First-principles data

## diamond-cubic Ge (Fd-3m), Mg on Ge's site, at the measured lattice, charge -1, spin 1/2, about Cs symmetry, nucleus: Ge with 4 Ge at 2.45 Å, 3.89 Å from the atom with the most spin
DD-PBE0 on HSE06 geometries results
remark: not fully relaxed; probably depends on the cell's size; sensitive to the k-mesh; the isotropic part lacks core polarization
⁷³Ge Fermi contact hyperfine interaction: -2.28 MHz
b(⁷³Ge) (hyperfine tensor with A∥ = a + 2b): -1.56 MHz